| formula | symmetry | case | functional | remark | ⁶⁹Ga isotropic hyperfine coupling [MHz] | dipolar hyperfine coupling T(⁶⁹Ga) (A∥ = A_iso + 2T) [MHz] |
|---|---|---|---|---|---|---|
| gallium nitride | - | interstitial Ir atom, charge 0, spin 1/2, about Cs symmetry, nucleus: Ga with 4 N at 1.88 to 1.96 Å, 3.63 Å from the atom with the most spin, mean of 2 alike | DD-PBE0 on HSE06 geometries | the isotropic part lacks core polarization | 3.61 | 3.27 |
| β-Ga2O3 | C2/m | Cl on O's site next to N on O's site, charge +1, spin 1/2, on the O site with 3 Ga at a mean 1.91 Å and the O site with 3 Ga at a mean 1.87 Å, about C1 symmetry, nucleus: Ga with 4 O at 1.82 to 1.88 Å, 3.4 Å from the atom with the most spin | DD-PBE0 on HSE06 geometries | the isotropic part lacks core polarization | -6.78 | 0.39 |